Simulation summary

| Compound | Space group | Theory | Electronic permittivity by r2SCAN |
|---|---|---|---|
| tetragonal potassium cyanide (KCN) | P4/mmm | r2SCAN | 2.67 |
| hexagonal yttrium(III) phosphate | P6_222 | r2SCAN | 2.77 |